PBEsol gives a slab model of the (100) surface of Co3 Fe1 Sc4 (approximately 9 Å thick, {110} in cubic notation, with ruthenium replacing the outermost cobalt) a near-Fermi-level density of states (DOS, window half-width ≈ 0.2 eV) of 0.964 states/eV per atom, a spin polarization near the Fermi level of -41.32 % and a largest local magnetic moment (spin contribution) of 2.144 Bohr magnetons.
r²SCAN gives the (10-11) surface of Ti2PdCu2Zn2 (space group R-3m) (3.6 Å film) (remark: doubtful) a work function of 3.7 eV.
r²SCAN+rVV10 gives a neutral Si vacancy (site 2 of 4) in Ge5Si2 (space group Cm) (42-atom cell) a calculated maximum gap around the Fermi energy of 0.204 eV and a calculated HOMO-LUMO gap of 0.000 eV.
r²SCAN predicts that Mo1 Nb1 W6 (space group P4/mmm) has a length of lattice vector a of 4.493 Å and a cell length c of 6.373 Å.
r²SCAN gives a (001) slab of Hf1 In6 Zr5 (space group Immm) (film thickness 19.8 Å) a mean nearest-neighbor separation of 3.111 Å, a slab thickness between the outermost nuclei of 17.91 Å and a separation of the closest pair of atoms of 3.057 Å.
r²SCAN+D3(BJ) predicts that P_S (next to 3 Ta) in S2 Se8 Sn3 Ta2 (space group P3m1) (1 of 6 replaced) has a near-Fermi-level density of states (DOS, window half-width ≈ 0.4 eV) of 0.293 states/eV per atom.
r²SCAN gives Ag1 Cs4 Cu1 Nb2 S8 (space group F222) a volume of 32 Å³/atom.
PBEsol+DMFT predicts that a (110) slab of thortveitite-type dicobalt diphosphate (film thickness 10.0 Å) has a largest lasting magnetic moment of any d shell in the paramagnetic regime of 2.943 Bohr magnetons and a max. instantaneous d moment of 2.955 Bohr magnetons.
PBEsol predicts that a (110) slab of magnesium tin nitride (space group I-42d) (film thickness 3.4 Å) has an E_vac − E_CBM of 4.3 eV.
optB86b-vdW gives Fe1 Nb1 Ni2 (space group I4/mmm) (remark: doubtful: it includes the strain energy of another functional's geometry) a formation energy from the elements of -0.2 eV/atom.
HSE06 gives As_Se in Cd3 Se1 Te2 (space group Cc) (1 of 6 replaced) an energy of substitution of 2.3 eV.
HISS predicts that a two-dimensional (2D) nanosheet of Hf1 S2 Te2 Zr1 has an E_vac − E_CBM of 5.0 eV.